Computed values

* NiPt/Al2O3 interface: r2SCAN meta-GGA (remark: a learned potential made the glass) separated-electrode WF 4.75 eV, W_sep (unrelaxed) 1.58 J m⁻²
* TlSi/Al2O3 interface: r2SCAN meta-GGA (remark: a learned potential made the glass) separated-electrode WF 3.72 eV, W_sep (unrelaxed) 0.702 J m⁻²
* Cr3Ta/ZrO2 interface: r2SCAN meta-GGA (remark: a learned potential made the glass) separated-electrode WF 4.04 eV, W_sep (unrelaxed) 3.43 J m⁻²
* Mo on amorphous HfSiO4: r2SCAN meta-GGA (remark: a learned potential made the glass) separated-electrode WF 3.94 eV, W_sep (unrelaxed) 1.59 J m⁻²
* HfLu/ZrO2 interface: r2SCAN meta-GGA (remark: a learned potential made the glass) separated-electrode WF 3.23 eV, W_sep (unrelaxed) 4.32 J m⁻²
* CaIn/Al2O3 interface: r2SCAN meta-GGA (remark: a learned potential made the glass) separated-electrode WF 2.76 eV, W_sep (unrelaxed) 2.30 J m⁻²
* Ti3Lu/HfO2 interface: r2SCAN meta-GGA (remark: a learned potential made the glass) separated-electrode WF 3.26 eV, W_sep (unrelaxed) 4.25 J m⁻²
* CoNb on amorphous Al2O3: r2SCAN meta-GGA (remark: a learned potential made the glass) separated-electrode WF 3.74 eV, W_sep (unrelaxed) 2.71 J m⁻²
* Ag3Sn/ZrO2 interface: r2SCAN meta-GGA (remark: a learned potential made the glass) separated-electrode WF 4.21 eV, W_sep (unrelaxed) 0.494 J m⁻²
* W3Sn on amorphous Al2O3: r2SCAN meta-GGA (remark: a learned potential made the glass) separated-electrode WF 4.47 eV, W_sep (unrelaxed) 0.614 J m⁻²
* MgTa/Al2O3 interface: r2SCAN meta-GGA (remark: a learned potential made the glass) separated-electrode WF 3.38 eV, W_sep (unrelaxed) 1.75 J m⁻²
* BiRu/HfO2 interface: r2SCAN meta-GGA (remark: a learned potential made the glass) separated-electrode WF 4.02 eV, W_sep (unrelaxed) 0.154 J m⁻²